DFT results

compound  case  theory  remark  result
a 4-atom W cluster on bare RuAl(110)  lowest form found, unreacted with the surface  RPBE  the same calculation in r2SCAN+rVV10 missed its lab check  binding energy per atom relative to isolated adatoms (positive = bound) 0.34 eV; energy required to detach a single atom from the cluster onto the bare surface as an isolated adatom 0.63 eV; energy per atom relative to the bulk metal 1.61 eV; average binding energy per atom of the supported cluster, free-atom reference (positive = bound) 6.05 eV; ΔE of fission into supported clusters of size 2 and 2 0.58 eV
2-atom Fe nucleus on a Pt(111) substrate  lowest-energy geometry found, no chemical reaction with the support  r²SCAN+rVV10  this method missed its lab check; includes a change of the slab's own moment; the program warned about an electronic state  binding energy per atom relative to isolated adatoms (positive = bound) -0.07 eV; energy required to detach a single atom from the cluster onto the bare surface as an isolated adatom -0.13 eV; energy per atom relative to the bulk metal 0.27 eV; average binding energy per atom of the supported cluster, free-atom reference (positive = bound) 4.61 eV
a 4-atom W cluster on bare β-Si3N4(0001)  lowest form found, unreacted with the surface  HSE06+D3(BJ)//r²SCAN+rVV10  the same calculation in r2SCAN+rVV10 missed its lab check; the intact adatom is only metastable; the surface is metastable, as it has a lower form  binding energy per atom relative to isolated adatoms (positive = bound) -0.26 eV
Mg_2 cluster on the bare buckled-dimer Si(100) surface in its p(2×2) cell  lowest-energy geometry found, no chemical reaction with the support  HSE06+D3(BJ)//r²SCAN+rVV10  the same calculation in r2SCAN+rVV10 missed its lab check; may include a change of the surface itself  binding energy per atom relative to isolated adatoms (positive = bound) -0.07 eV; energy required to detach a single atom from the cluster onto the bare surface as an isolated adatom -0.14 eV
cluster of 4 Re atoms on the bare AlN(10-10) surface  lowest-energy geometry found, no chemical reaction with the support  r²SCAN+rVV10  this method missed its lab check  binding energy per atom relative to isolated adatoms (positive = bound) 2.32 eV; energy required to detach a single atom from the cluster onto the bare surface as an isolated adatom 3.28 eV; energy per atom relative to the bulk metal 2.91 eV; average binding energy per atom of the supported cluster, free-atom reference (positive = bound) 5.05 eV; ΔE of fission into supported clusters of size 2 and 2 2.60 eV
a 3-atom Re cluster on Rh(111)  lowest form found, unreacted with the surface  RPBE  the same calculation in r2SCAN+rVV10 missed its lab check  binding energy per atom relative to isolated adatoms (positive = bound) 0.78 eV; energy required to detach a single atom from the cluster onto the bare surface as an isolated adatom 1.55 eV; energy per atom relative to the bulk metal 1.67 eV; average binding energy per atom of the supported cluster, free-atom reference (positive = bound) 5.37 eV
a 2-atom Mg cluster on bare C54-TiSi2(001)  lowest form found, unreacted with the surface  RPBE  the same calculation in r2SCAN+rVV10 missed its lab check; rests on an intact structure that is metastable against reacting with the surface; the thin slab distorts; the surface is metastable, as it has a lower form  binding energy per atom relative to isolated adatoms (positive = bound) 0.22 eV; energy required to detach a single atom from the cluster onto the bare surface as an isolated adatom 0.44 eV; energy per atom relative to the bulk metal 0.41 eV; average binding energy per atom of the supported cluster, free-atom reference (positive = bound) 0.92 eV
a 6-atom Zn cluster on bare GaN(10-10)  lowest form found, unreacted with the surface  HSE06+D3(BJ)//r²SCAN+rVV10  the same calculation in r2SCAN+rVV10 missed its lab check; a larger cell may hold a lower, longer shape  binding energy per atom relative to isolated adatoms (positive = bound) 0.20 eV; average binding energy per atom of the supported cluster, free-atom reference (positive = bound) 1.30 eV; ΔE of fission into supported clusters of size 4 and 2 0.81 eV
tin cluster (n = 6) on a monolayer MoTe2 support  lowest-energy geometry found, no chemical reaction with the support  HSE06+D3(BJ)//r²SCAN+rVV10  the same calculation in r2SCAN+rVV10 missed its lab check  binding energy per atom relative to isolated adatoms (positive = bound) 1.44 eV; average binding energy per atom of the supported cluster, free-atom reference (positive = bound) 2.88 eV; ΔE of fission into supported clusters of size 4 and 2 1.92 eV
cluster of 2 Ti atoms on the clean β-Mo2N(001) surface  lowest-energy geometry found, no chemical reaction with the support  r²SCAN+rVV10  this method missed its lab check; rests on an intact structure that is metastable against reacting with the surface; the slab's magnetism may be an artefact  binding energy per atom relative to isolated adatoms (positive = bound) 0.20 eV; energy required to detach a single atom from the cluster onto the bare surface as an isolated adatom 0.40 eV
2-atom Zn nucleus on an Ir(111) substrate  lowest-energy geometry found, no chemical reaction with the support  RPBE  the same calculation in r2SCAN+rVV10 missed its lab check  binding energy per atom relative to isolated adatoms (positive = bound) -0.01 eV; energy required to detach a single atom from the cluster onto the bare surface as an isolated adatom -0.01 eV; energy per atom relative to the bulk metal -0.43 eV; average binding energy per atom of the supported cluster, free-atom reference (positive = bound) 1.17 eV
adsorbed Ni2 cluster on the basal plane of monolayer 1T-PtSe2  lowest-energy geometry found, no chemical reaction with the support  GGA-PBEsol  the same calculation in r2SCAN+rVV10 missed its lab check; rests on an intact structure that is metastable against reacting with the surface  binding energy per atom relative to isolated adatoms (positive = bound) -0.03 eV; energy required to detach a single atom from the cluster onto the bare surface as an isolated adatom -0.06 eV; energy per atom relative to the bulk metal 1.92 eV; average binding energy per atom of the supported cluster, free-atom reference (positive = bound) 3.54 eV